Calculated properties

V_Ge center in the near-interface region of SiO2-on-Si0.75Ge0.25(001) with Si0.75Ge0.25 strained in plane to Si, 2.1 Å from interface 1 on the Si0.75Ge0.25 side, at a site with 1 Ge and 3 Si nearest neighbours | HSE (remark: one site in one model; a metastable level; a lower state of another sort isn't counted; this method missed its lab check) | thermodynamic charge transition level ε(-1/-2) referenced to the Si0.75Ge0.25 valence band maximum: 0.76 eV | E_CBM(Si0.75Ge0.25) − ε(-1/-2): 0.16 eV | thermodynamic charge-state transition energy (-1/-2) measured from the valence band top of amorphous SiO2: 4.50 eV | trap depth below the conduction band of amorphous SiO2, -1/-2 transition: 2.97 eV